Calculated properties

hexagonal gallium arsenide (P6₃/mmc, No. 194) by r2SCAN -> density of states within about 0.2 eV of the Fermi energy 0.400 states/eV per atom, G_Hill 26.41 GPa, Hill-averaged Young's modulus 71.34 GPa, elastic stiffness constant C11 103.2 GPa, elastic stiffness constant C12 58.81 GPa, elastic stiffness constant C13 69.11 GPa [observed: GaAs (F-43m): shear modulus = 46.6 GPa, Young's modulus = 117 GPa]
BaIn2SnO6 (R3) by v2-sregTM -> calculated minimum vertical band gap 1.534 eV
Rh4As4SO3 (Cm) by PBEsol -> CBM effective mass 0.66 m_0
SrScAgS3 (Cmcm) by r2SCANh -> calculated bandgap 2.26 eV